Calculated properties

Si3 Ti5 (P63/mcm, hexagonal), C diffusing interstitially, at the highest-energy saddle point for 3D diffusion, C coordinated by 2 Si and 3 Ti / r2SCAN meta-GGA / ħω of C (softer of two modes perpendicular to the path, fixed host) 53 meV / upper local-mode energy ħω_⊥ of carbon transverse to the path (frozen host) 102 meV
Hf1 N1 (Fm-3m, cubic), C_i, another low-energy site, C kicks out an N and takes its site, C next to 1 N, host N displaced off lattice sites, 0.01 Å from the nearest ideal N site / r2SCAN meta-GGA / C LVM energy (lowest of 3 modes, fixed host) 66 meV / intermediate ħω of the three localized C modes in a rigid host lattice 66 meV / vibrational quantum hν of C in a rigid host (stiffest of three modes) 95 meV
Si2 Zr1 (Cmcm, orthorhombic), C_i, another low-energy site, C with 3 Si and 2 Zr neighbors, 1.83 Å from the nearest ideal Si lattice position / r2SCAN meta-GGA / C LVM energy (lowest of 3 modes, fixed host) 66 meV / intermediate ħω of the three localized C modes in a rigid host lattice 81 meV / vibrational quantum hν of C in a rigid host (stiffest of three modes) 93 meV
Mo1 P1 (P-6m2, hexagonal), C diffusing interstitially, C adjacent to 2 P and 2 Mo at the highest saddle for diffusion parallel to the (001) plane / r2SCAN meta-GGA / ħω of C (softer of two modes perpendicular to the path, fixed host) 74 meV / upper local-mode energy ħω_⊥ of carbon transverse to the path (frozen host) 117 meV